Compound & System & Theory & Remark & Result \\
\hline
the reaction cyclo[CH2CH2CH2CH2CH2]* → cyclo[CH2CH2CH2CH2CH]* + H* on Si-terminated NbSi2(10-12) & - & r2SCAN+rVV10//rev-vdW-DF2 & the same calculation in rev-vdW-DF2 missed its lab check & E$_{TS}$ − E$_{IS}$, with the adsorbed reactant as initial state 1.17 eV; transition-state energy relative to the gas-phase reactant 0.74 eV \\
reaction Ru(acac)(CO)* → Ru(acac)* + CO* on Ru(0001) & acac: acetylacetonate & r2SCAN+rVV10//rev-vdW-DF2 & the same calculation in rev-vdW-DF2 missed its lab check; the top lies below the separated reactants or products & E$_{TS}$ − E$_{IS}$, with the adsorbed reactant as initial state 0.08 eV \\
the reaction SiFI3* → SiI3* + F* on Ni/Si-terminated NiSi(111) & - & r2SCAN+rVV10//rev-vdW-DF2 & the same calculation in rev-vdW-DF2 missed its lab check; the path may rise further; only an estimate, as no saddle converged; further bonds break past the saddle & E$_{TS}$ − E$_{IS}$, with the adsorbed reactant as initial state 0.35 eV; transition-state energy relative to the gas-phase reactant -0.42 eV \\
Al(iPr-amd)(CH$_{3}$)* dissociation on Al/Co-terminated CoAl(110) (forming Al(CH$_{3}$)* + iPr-amd*) & iPr-amd: N,N'-diisopropylacetamidinate & rev-vdW-DF2 & this method missed its lab check & E$_{TS}$ − E$_{IS}$, with the adsorbed reactant as initial state 0.45 eV \\
Al(CH$_{3}$)$_{3}$Cl* dissociation into Al(CH$_{3}$)$_{2}$Cl* and CH$_{3}$* on Mo(111) & - & RPBE//rev-vdW-DF2 & - & E$_{TS}$ − E$_{IS}$, with the adsorbed reactant as initial state 0.02 eV \\
bond-breaking step that turns adsorbed BBB into adsorbed B2 plus boron adatom on Al/Ni-terminated NiAl(110) & - & rev-vdW-DF2 & this method missed its lab check; the saddle has no imaginary mode on a rigid slab; the surface itself rearranges & E$_{TS}$ − E$_{IS}$, with the adsorbed reactant as initial state 1.11 eV \\
Al(C$_{2}$H$_{5}$)I$_{2}$* fragmentation step giving AlI$_{2}$* + C$_{2}$H$_{5}$* on a θ-CuAl$_{2}$(001) slab terminated by Al & - & RPBE//rev-vdW-DF2 & - & E$_{TS}$ − E$_{IS}$, with the adsorbed reactant as initial state 0.92 eV; transition-state energy relative to the gas-phase reactant -0.16 eV \\
the reaction SiICH2CHCH2* → SiCH2CHCH2* + I* on Si-terminated MnP-type RhSi(011) (axes b < a < c) & - & optB88-vdW//rev-vdW-DF2 & the same calculation in rev-vdW-DF2 missed its lab check & E$_{TS}$ − E$_{IS}$, with the adsorbed reactant as initial state 0.30 eV \\
bond scission in Ta(HF)(NH)* to give Ta(NH)* and HF* on the N-terminated ε-TaN(10$\bar{1}$1) slab & - & rev-vdW-DF2 & this method missed its lab check; the barrier may be far too high, as the path may not begin at the reactant's lowest pose; only an estimate, as no saddle converged; a reactant or product has no intact minimum; further bonds break past the saddle & E$_{TS}$ − E$_{IS}$, with the adsorbed reactant as initial state 0.56 eV \\
the reaction CH2NH* → CH2* + NH* on Mo/N-terminated β-Mo2N(001) & - & rev-vdW-DF2 & this method missed its lab check & E$_{TS}$ − E$_{IS}$, with the adsorbed reactant as initial state 1.61 eV; transition-state energy relative to the gas-phase reactant -0.92 eV \\
SiCl$_{2}$I* → SiCl$_{2}$* + I* on the Si-terminated CoSi$_{2}$(111) surface & - & optB88-vdW//rev-vdW-DF2 & the same calculation in rev-vdW-DF2 missed its lab check & E$_{TS}$ − E$_{IS}$, with the adsorbed reactant as initial state 0.09 eV \\
SiCl$_{3}$I* → SiCl$_{2}$I* + Cl* step on the Si-terminated IrSi(011) slab (axes b < a < c) & - & rev-vdW-DF2 & this method missed its lab check; further bonds break past the saddle & E$_{TS}$ − E$_{IS}$, with the adsorbed reactant as initial state 0.59 eV; transition-state energy relative to the gas-phase reactant -0.04 eV \\
the reaction RhO(hfac)* → RhO* + hfac* on Rh(211) & hfac: hexafluoroacetylacetonate & r2SCAN+rVV10//rev-vdW-DF2 & the same calculation in rev-vdW-DF2 missed its lab check; the barrier may be too low, as DFT didn't follow the whole path; the saddle is mainly another motion than the bond's breaking; the slab's lower magnetic state isn't used & E$_{TS}$ − E$_{IS}$, with the adsorbed reactant as initial state 0.70 eV \\
reaction Al(MeCp)(CH3)2* → Al(CH3)2* + (MeCp)* on Al/Sc-terminated Al3Sc(111) & - & rev-vdW-DF2 & this method missed its lab check & E$_{TS}$ − E$_{IS}$, with the adsorbed reactant as initial state 0.08 eV; transition-state energy relative to the gas-phase reactant -1.46 eV \\
Al(CH$_{3}$)I* decomposition to AlI* + CH$_{3}$* on an Al-terminated γ-TiAl(110) slab & - & rev-vdW-DF2 & this method missed its lab check & E$_{TS}$ − E$_{IS}$, with the adsorbed reactant as initial state 0.40 eV \\
CH$_{3}$CO* dissociation into CH$_{3}$* and CO* on Pt(111) & - & rev-vdW-DF2 & this method missed its lab check & E$_{TS}$ − E$_{IS}$, with the adsorbed reactant as initial state 1.34 eV \\
decomposition of surface-bound CCC to surface C2 and a C adatom on Si-terminated tetragonal WSi$_{2}$(112) & - & rev-vdW-DF2 & this method missed its lab check; the surface itself rearranges & E$_{TS}$ − E$_{IS}$, with the adsorbed reactant as initial state 1.93 eV \\
Cl loss from SiBrCl* to give SiBr* and Cl* on Si-terminated C49-TiSi$_{2}$(021) (a axis shortest, b axis longest) & - & optB88-vdW//rev-vdW-DF2 & the same calculation in rev-vdW-DF2 missed its lab check & E$_{TS}$ − E$_{IS}$, with the adsorbed reactant as initial state 0.45 eV \\
surface reaction SiCl$_{2}$I(a) → SiClI(a) + Cl(a) on the Si termination of TiSi(210) (unit cell axes b < c < a) & - & optB88-vdW//rev-vdW-DF2 & the same calculation in rev-vdW-DF2 missed its lab check & E$_{TS}$ − E$_{IS}$, with the adsorbed reactant as initial state 0.13 eV \\
bond scission of adsorbed CH$_{3}$ that gives CH$_{2}$* and H* on iridium (211) & - & optB88-vdW//rev-vdW-DF2 & the same calculation in rev-vdW-DF2 missed its lab check & E$_{TS}$ − E$_{IS}$, with the adsorbed reactant as initial state 0.18 eV \\
CH$_{2}$C(C)CH$_{2}$* → CH$_{2}$CC* + CH$_{2}$* on Al-terminated RuAl(100) & - & RPBE//rev-vdW-DF2 & - & E$_{TS}$ − E$_{IS}$, with the adsorbed reactant as initial state 2.25 eV \\
CH$_{3}$C(CH$_{2}$)NCCH$_{2}$* → CH$_{3}$C(CH$_{2}$)N* + CH$_{2}$C* on Si-terminated NiSi$_{2}$(111) & - & rev-vdW-DF2 & this method missed its lab check & E$_{TS}$ − E$_{IS}$, with the adsorbed reactant as initial state 1.12 eV; transition-state energy relative to the gas-phase reactant -1.30 eV \\
reaction Si2H6* → 2 SiH3* on Si-terminated tetragonal MoSi2(112) precovered with 16.9 Si per nm² & 1.24 nm² cell & rev-vdW-DF2 & this method missed its lab check on clean surfaces' barriers; the surface itself rearranges; the layer rearranges into a lower form than its reference; the layer has a lower arrangement that the search missed; counts from the reactant's rearranged layer & E$_{TS}$ − E$_{IS}$, with the adsorbed reactant as initial state 0.83 eV; reverse barrier height, E$_{b}$,rev, from products at infinite separation on the surface 2.28 eV \\
bond scission of adsorbed HCOO that gives HCO* and O* on nickel (111) & - & optB88-vdW//rev-vdW-DF2 & the same calculation in rev-vdW-DF2 missed its lab check & E$_{TS}$ − E$_{IS}$, with the adsorbed reactant as initial state 1.09 eV \\